When VAu2 (space group Cmcm) (-4.5% uniaxial strain along [100]) is calculated with DFT (r2SCAN), the net spin moment is 0.00 μB per atom.